Simulation summary

NF₃/a-HfO₂ (6.7 F nm⁻²) (undissociated, 0.84 molecules/nm²) was studied in r2SCAN+rVV10 (remark: one small patch, and a learned potential made the glass; the surface is metastable, as it has a lower form; at best metastable, as a reacted form is lower in r2SCAN+rVV10), where its shortest N_ads–Hf_surf bond distance equals 2.67 angstrom and its largest-magnitude change in F-N bond length on adsorption (signed) equals -0.019 angstrom.
Within HSE06 ΔSCF on r2SCAN+rVV10 geometries, a C atom (in C6H17HfN2Se; bonded to 3 H and N; one of 2 alike) of the adsorbed product of the step O-Hf(NEtMe)3* + H2Se → O-Hf(NEtMe)2(SeH)* + HNEtMe (earlier: Hf(NEtMe)4 binds at O-H and loses NEtMe as HNEtMe) on α-cristobalite SiO₂ (101) with silanol number αOH = 4.9 nm⁻² (single silanols) (surface coverage 0.61 nm⁻²) (remark: not checked against measurements; the product may have lower forms) is found to have a carbon 1s core-electron binding-energy shift relative to C bonded to 3 H and N in gaseous Hf(NEtMe)4, averaged over 4 such atoms of -0.20 eV.